Calculated properties

compound, system, method, remark, core-level Hf 4f7/2 binding-energy shift (relative to the substrate's own line) [eV]
bare (-111) surface of monoclinic HfO2, "surface Hf atom (bonded to 6 O, and to Cl of the adsorbate; 1.4 Å below the adsorbate-free surface's top heavy atom; Hf-O 2.07 to 2.13 Å, Hf-adsorbate Cl 2.93 Å; one of 2 alike) beside the adsorbed product of the step SiCl3* → SiCl2* + Cl* (earlier: Si2Cl6 dissociates at its bond to SiCl3; SiCl3 = trichlorosilyl), surface concentration Γ = 0.76 nm⁻²", PBEsol ΔSCF on r2SCAN+rVV10 geometries, "its lab check passed, but had no case like this; the product may have lower forms; less sure for a transition metal in a compound", 0.07